Simulation summary

| Compound | Space group | System | Method | Remark | Result |
|---|---|---|---|---|---|
| Ga3In2P2As3 | Imm2 | +2% (001) biaxial strain, out-of-plane dimension fixed | PBEsol | - | energy relative to the unstrained cell 8.543 meV/atom; mean in-plane stress, positive in tension 2.763 GPa |
| GeAs2Te4 | R-3m | biaxially strained by +2.4% in the (0001) plane | LDA | doubtful | energy relative to the unstrained cell 8.619 meV/atom |
| LaCuS2 | P3m1 | +2.25% shear strain between [0001] and [1-100] | r2SCAN+SOC | - | energy relative to the unstrained cell 0.786 meV/atom; shear stress 0.502 GPa |
| zinc metagermanate | Amm2 | +2.4% [010] uniaxial strain | r2SCAN | - | energy relative to the unstrained cell 5.278 meV/atom; uniaxial stress, positive in tension 5.020 GPa |
| tetragonal yttrium oxyfluoride | - | +1.5% shear, axes [110] and [001] | LDA | - | energy relative to the unstrained cell 0.393 meV/atom; shear stress 0.660 GPa |
| ordered Hf0.75Ti0.25O2 | C2/m | -2.4% (001) biaxial strain, out-of-plane dimension fixed | vdW-DF | - | energy relative to the unstrained cell 21.94 meV/atom; mean in-plane stress, positive in tension -12.10 GPa |
| Zn5S2SeTe2 | Cm | +2% (001) biaxial strain, out-of-plane dimension fixed | Stillinger-Weber (force field) | - | energy relative to the unstrained cell 11.22 meV/atom; mean in-plane stress, positive in tension 3.588 GPa |
| ordered NbAs0.5P0.5 | Pc | +3.6% shear, axes [100] and [010] | PBEsol | - | energy relative to the unstrained cell 5.068 meV/atom; shear stress 2.794 GPa |
| ordered Ga0.4Al0.6N | R3m | biaxially strained by -2.4% in the (0001) plane | PET-OMAD-S (machine-learned potential) | - | energy relative to the unstrained cell 18.02 meV/atom; mean in-plane stress, positive in tension -11.54 GPa |
| Cd2Pb4Se5Te | P-3m1 | biaxially strained by +1.5% in the (0001) plane | PET-MAD-S 1.6 (machine-learned potential) | - | energy relative to the unstrained cell 2.676 meV/atom; mean in-plane stress, positive in tension 1.014 GPa |
| GeSi7 | P-43m | -1.2% uniaxial strain along [111] | MACE-MPA-0 (machine-learned potential) | - | energy relative to the unstrained cell 1.445 meV/atom; uniaxial stress, positive in tension -1.863 GPa |
| Al4N3P | Pm | biaxially strained by +3% in the (001) plane | TPSS | - | energy relative to the unstrained cell 19.57 meV/atom; mean in-plane stress, positive in tension 8.140 GPa |